Computed values

When the gas-phase oxidative addition MoBr4 + H2 → MoH2Br4 is calculated with ωB97M-V//ωB97X-D3(BJ) (remark: this method missed its lab check on transition metals' reaction enthalpies), the H(products) − H(reactants) at 298 K is 157.2 kJ mol⁻¹, the ΔGr at 1 bar and 100 °C is 201.5 kJ mol⁻¹, the ΔGr at 1 bar and 200 °C is 213.3 kJ mol⁻¹, the ΔGr at 1 bar and 300 °C is 225.1 kJ mol⁻¹ and the ΔGr at 1 bar and 400 °C is 236.9 kJ mol⁻¹.